DFT results

crystal  symmetry  system  functional  remark  result
TiSiO4  F-43m  -  PBEsol  without LO-TO splitting  highest zone-center phonon frequency 1071 cm⁻¹
YSc2In2N5  Cm  -  HSE06  -  calculated smallest direct gap 2.466 eV
cubic NaCeOsH6  F-43m  pressure: 8 GPa  PBEsol  -  volume 9 Å³ per atom
tetragonal BaWO4  -  shear strain of +3.6% between the [110] and [001] directions  r2SCAN+rVV10  -  energy relative to the unstrained cell 1.985 meV/atom; shear stress 1.065 GPa